DFT (PBEsol) predicts that HfTi4S3Se7 (space group P3m1) (+2.4% biaxial strain in the (0001) plane, other dimensions held) has a density of states within about 0.4 eV of the Fermi energy of 0.264 states/eV per atom. PBE+rVV10L gives In2AsSb (space group No. 99) (initial space group P4mm) (remark: doubtful) a density of states within about 0.4 eV of the Fermi energy of 0.360 states/eV per atom. DFT (PBE) gives HfTi3Si4 (space group No. 11) (under biaxial strain of +3% in the (001) plane, other dimensions fixed) a density of states within about 0.4 eV of the Fermi energy of 0.450 states/eV per atom, a strain energy Es of 26.55 meV per atom and an average in-plane stress (tensile positive) of 9.000 GPa. DFT (PBE) gives Hf2ZrNbO8 (space group Pmm2) (-1% biaxial strain in the (001) plane) (remark: doubtful: the average over energy may be far from the value at the Fermi level itself, and can even change the other way) a density of states within about 0.4 eV of the Fermi energy of 0.264 states/eV per atom. DFT (PBE) predicts that YLuRu6C4 (space group P6/mmm) (+0.75% biaxial strain in the (0001) plane) has a density of states within about 0.4 eV of the Fermi energy of 0.466 states/eV per atom. DFT (PBEsol) gives Nb2MoVSe8 (space group No. 6) (remark: doubtful) a density of states within about 0.4 eV of the Fermi energy of 0.717 states/eV per atom. DFT (PBEsol) predicts that Fe3NiSi8 (space group Pmmm) has a density of states within about 0.4 eV of the Fermi energy of 0.585 states/eV per atom. LAK gives Ta2Pt3SSe9 (space group No. 156) a density of states within about 0.4 eV of the Fermi energy of 0.305 states/eV per atom. DFT (PBE) gives YBi2 (space group No. 64) (under +3.6% shear between [001] and [100]) a density of states within about 0.4 eV of the Fermi energy of 0.429 states/eV per atom, a strain energy Es of 1.357 meV per atom and a shear component of the stress tensor of 0.261 GPa. PBE+D3(BJ) predicts that TaMo3S8 (space group No. 187) (under biaxial strain of +3% in the (0001) plane) has a density of states within about 0.4 eV of the Fermi energy of 0.182 states/eV per atom, a strain energy Es of 24.16 meV per atom and an average in-plane stress (tensile positive) of 7.356 GPa. vdW-DF-cx gives Mn3Fe3O8 (space group No. 166) (remark: not the ground state) a density of states within about 0.4 eV of the Fermi energy of 0.938 states/eV per atom, an electron spin polarization in an energy window around EF of -15.59 % and a largest atomic spin magnetic moment of 4.126 Bohr magnetons. DFT (PBE) predicts that Ta4NiAl11 (space group No. 21) has a density of states within about 0.4 eV of the Fermi energy of 0.372 states/eV per atom. DFT (LDA) gives Nb2WTiO8 (space group No. 6) (under biaxial strain of -0.8% in the (001) plane) a density of states within about 0.4 eV of the Fermi energy of 0.448 states/eV per atom. DFT (PBEsol) predicts that Ag6TeSe5 (space group P3m1) (+0.75% uniaxial strain along [0001]) has a density of states within about 0.4 eV of the Fermi energy of 0.336 states/eV per atom, a strain energy Es of 0.255 meV per atom and a uniaxial stress σ (positive in tension) of 0.506 GPa. DFT (r2SCAN) gives MgCo6Si4Ge2 (space group No. 156) a density of states within about 0.4 eV of the Fermi energy of 0.409 states/eV per atom. WC predicts that Be4HfTi3Si4 (space group P2/m) has a density of states within about 0.4 eV of the Fermi energy of 0.273 states/eV per atom. DFT (PBE) gives Hf4Mo2CN5 (space group P-3m1) a density of states within about 0.4 eV of the Fermi energy of 0.396 states/eV per atom. DFT (LDA) predicts that MnFePtNi9 (space group No. 38) has a density of states within about 0.4 eV of the Fermi energy of 1.277 states/eV per atom, an electron spin polarization in an energy window around EF of -21.03 % and a largest atomic spin magnetic moment of 2.843 Bohr magnetons. DFT (r2SCAN) predicts that Rh2Ni3Al10 (space group P4/mmm) (+4.5% biaxial strain in the (001) plane) has a density of states within about 0.4 eV of the Fermi energy of 0.362 states/eV per atom. PBE+D3(BJ) predicts that CoZnAsCl (space group No. 8) (remark: not the ground state; doubtful) has a density of states within about 0.4 eV of the Fermi energy of 0.594 states/eV per atom. DFT (PBE) predicts that HfOs2 (space group No. 194) (uniaxial strain ε = -0.75% along [11-20]) has a density of states within about 0.4 eV of the Fermi energy of 0.887 states/eV per atom, a strain energy Es of 0.882 meV per atom and a uniaxial stress σ (positive in tension) of -2.232 GPa. DFT (PBEsol) gives TiNb3Si2C6 (space group No. 156) a density of states within about 0.4 eV of the Fermi energy of 0.303 states/eV per atom. DFT (r2SCAN) predicts that V3W4N7 (space group No. 156) has a density of states within about 0.4 eV of the Fermi energy of 0.423 states/eV per atom. DFT (PBE) gives Fe8Co5Pd3 (space group No. 35) (under biaxial strain of +3% in the (001) plane, other dimensions fixed) a density of states within about 0.4 eV of the Fermi energy of 0.859 states/eV per atom, an electron spin polarization in an energy window around EF of -65.85 %, a largest atomic spin magnetic moment of 2.963 Bohr magnetons, a strain energy Es of 24.37 meV per atom and an average in-plane stress (tensile positive) of 9.926 GPa.